crystal & space group & case & theory & remark & result \\
\hline
barium antimonate & P4/mmm, No. 123 & +2% biaxial strain in the (001) plane, other dimensions held & AM05 & - & density of states within about 0.2 eV of the Fermi level 0.279 states/eV per atom \\
AlZn$_2$AgS$_3$O & Cm, No. 8 & - & DFT (r2SCAN) & doubtful & hole mass (harmonic mean over directions) 0.990 m_e \\
Co$_2$Ca$_2$Ge$_2$C & C2/m, No. 12 & - & HSE12s & - & computed band gap 0.00 eV \\
LiLuC2O6 & R-3 & - & B1WC & - & computed band gap 6.23 eV \\
AlGa$_3$AsSb$_3$ & Pmm2, No. 25 & +2.4% biaxial strain in the (100) plane, other dimensions held & DFT (PBEsol) & - & energy relative to the unstrained cell 11.73 meV/atom; mean in-plane stress, positive in tension 2.667 GPa \\
AuTa$_3$ & Cmmm, No. 65 & - & DFT (r2SCAN) & - & density 17.37 g/cm³; mean distance to the nearest neighbour 2.816 Å; lattice constant a 3.477 Å; lattice constant b 4.431 Å; lattice constant c 9.181 Å; mean distance from the Au site to its 14 nearest neighbours 3.031 Å \\
ScInB$_2$P$_4$ & I-42m, No. 121 & - & hybrid DFT (HSE06) & - & computed band gap 0.62 eV \\
pyroxene-type GaBiO$_3$ & - & +1.2% uniaxial strain along [001] & DFT (PBEsol) & - & computed band gap 1.85 eV \\
CuNb$_2$C & R-3m, No. 166 & - & SevenNet-0 (machine-learned potential) & - & elastic constant C44 61.41 GPa; Poisson's ratio (Hill average) 0.334; longitudinal speed of sound in a polycrystal 5.179 km/s; transverse speed of sound in a polycrystal 2.587 km/s; elastic Debye temperature 357.2 K \\
CuBS$_2$ & P2$_1$, No. 4 & - & DFT (PBEsol) & - & volume 15.2 Å³/atom \\
Pt$_3$SnS$_8$ & P-3m1, No. 164 & - & r²SCAN+rVV10 & doubtful: it includes the strain energy of another functional's geometry & formation energy -0.53 eV/atom \\
rubidium tetrachlorochromate(II) & I4/mmm, No. 139 & - & DFT (r2SCAN) & - & lowest optical phonon at the zone centre (negative if imaginary) 56.03 cm⁻¹ \\